DFT results

## Au-Pd-Sn compound Au<sub>5</sub>Pd<sub>3</sub>Sn<sub>8</sub> (P-3m1), +1.5% (0001) biaxial strain, out-of-plane dimension fixed
r2SCAN meta-GGA results
mean distance to the nearest neighbour: 2.802 Å
shortest distance from Au to its first shell of neighbours: 2.789 Å
longest distance from Au to its first shell of neighbours: 2.901 Å

## Ta3NbO10 (Pm), -3.6% biaxial strain in the (010) plane, other dimensions held
GGA-PBE results
mean distance to the nearest neighbour: 1.921 Å
shortest distance from Nb to its first shell of neighbours: 1.893 Å
longest distance from Nb to its first shell of neighbours: 2.111 Å

## HZO (HfZrO<sub>4</sub>) (I4<sub>1</sub>/a), +3% (001) biaxial strain, out-of-plane dimension fixed
r2SCAN meta-GGA results
mean distance to the nearest neighbour: 2.071 Å
shortest distance from Hf to its first shell of neighbours: 2.061 Å
longest distance from Hf to its first shell of neighbours: 2.061 Å

## TiSe2, sheet, -3% biaxial strain in its plane
GGA-PBEsol results
mean distance to the nearest neighbour: 2.513 Å
height between the outermost atoms: 3.200 Å
shortest distance from Se to its first shell of neighbours: 2.513 Å
longest distance from Se to its first shell of neighbours: 2.513 Å